Computed values

compound; space group; system; experiment; functional; result
La4Zr3O12; R-3; -; -; PBE0@PBE; calculated E_g 6.60 eV
Mn (manganese); No. 225; -; -; DFT (PBEsol); "N(E_F) 1.466 states/eV per atom; mean Fermi speed 4.117 10⁵ m/s; structural energy difference relative to the P4132 form 28.39 meV/atom"
Sr2ZrTiO6; No. 87; -; -; MACE-MPA-0 (machine-learned potential); lowest optical phonon frequency at Γ (imaginary shown as negative) -49.92 cm-1
CoPtNi2; No. 12; -; -; DFT (PBE); formation energy per atom -0.04 eV atom⁻¹
CoNiCuSn; No. 11; -; -; DFT (PBE); "DOS within ~0.2 eV of E_F 0.973 states/eV per atom; spin polarisation of the electronic states near the Fermi level -49.50 %; largest single-site spin moment (m_max) 1.211 μB"
MnRu4; No. 166; -; -; MACE-MPA-0 (machine-learned potential); incompressibility 238 GPa
SnGe6Si; P3m1; -1.5% uniaxial strain along [0001]; -; PET-MAD-S 1.6 (machine-learned potential); volume 23.9 Å³ per atom
zinc blende gallium phosphide; -; -; formation enthalpy = -24.9 kcal/mol (sphalerite, 298 K, from cell with black phosphorus, emf); DFT (r2SCAN); formation energy per atom -0.52 eV atom⁻¹